transition-state theory on HSE06-D3(BJ)//r2SCAN+rVV10 with a ωB97M-V cluster correction run on (101)-oriented alpha-cristobalite SiO2 with a silanol number of 4.9 OH/nm2 (all single silanols), reaction O-Si(SiCl3)Cl2* + H2 → O-SiH(SiCl3)Cl* + HCl (co-reactant's ligand exchange; following O-H* + Si2Cl6 → O-Si(SiCl3)Cl2* + HCl; the grafted Si is bonded to one O of the surface; SiCl3 = trichlorosilyl), 1.63 nm² cell (remark: r2SCAN+rVV10 missed its lab check on barriers) finished: log10 of the rate of crossing the barrier in s⁻¹ (from the gas at 1 Torr, per free site, 100 °C) = -24.8, log10 of the rate of crossing the barrier in s⁻¹ (from the gas at 1 Torr, per free site, 200 °C) = -18.7, log10 of the rate of crossing the barrier in s⁻¹ (from the gas at 1 Torr, per free site, 300 °C) = -14.7, log10 of the rate of crossing the barrier in s⁻¹ (from the gas at 1 Torr, per free site, 400 °C) = -12.0